Within GGA-PBEsol, Mo3Cr3Ga2 [R32, no. 155] is found to have a formation energy of -0.1 eV/atom.

Experimentally, MoN (phase not stated) has a formation enthalpy of -17 kcal/mol. B1-MoN [Fm-3m] was studied in PBE+D2, where its formation energy equals -0.2 eV/atom.

BaVI6O18 [P1] was studied in PBE+U, where its formation energy equals -1.2 eV/atom.

When Ni3Si (Pm-3m) is measured, the formation enthalpy is -148.5 kJ/mol (L12). Within LDA, L12 trinickel silicide is found to have a formation energy of -0.5 eV/atom.

In the lab, PbTe (Fm-3m) shows a formation enthalpy of -68 kJ/mol (cubic). rock-salt PbTe [Fm-3m] was studied in LAK, where its formation energy equals -0.5 eV/atom.

In2GaSbAs4 [I-4, no. 82] was studied in PBE+D3(BJ) (remark: doubtful: it includes the strain energy of another functional's geometry), where its formation energy equals 0.0 eV/atom.

Within PBE+D3(BJ), GaAsS2Se2 [Pm, no. 6] is found to have a formation energy of -0.2 eV/atom.

Sn2SSeTe2 [P3m1, no. 156] was studied in rev-vdW-DF2, where its formation energy equals -0.2 eV/atom.

Within GGA-PBEsol, AuSbP2O7 [C2, no. 5] is found to have a formation energy of -1.6 eV/atom.

HfZrSe4 [P21/m, no. 11] was studied in r²SCAN (remark: doubtful: it includes the strain energy of another functional's geometry), where its formation energy equals -1.5 eV/atom.

Within MACE-MPA-0 (machine-learned potential), CrSe2 (chromium diselenide) [Fd-3m, no. 227] (remark: doubtful: it includes the strain energy of another functional's geometry) is found to have a formation energy of -0.4 eV/atom.

Within GGA-PBEsol, TiNb2CN2 [P3m1, no. 156] is found to have a formation energy of -1.2 eV/atom.